CH3NH2* on N/Ti-terminated TiN(100)
functional: rev-vdW-DF2
nearest surface Ti distance from adsorbate N: 2.29 angstrom
C-H bond length of the adsorbed species: 1.10 angstrom
C-N bond length of the adsorbed species: 1.48 angstrom
N-H bond length of the adsorbed species: 1.02 angstrom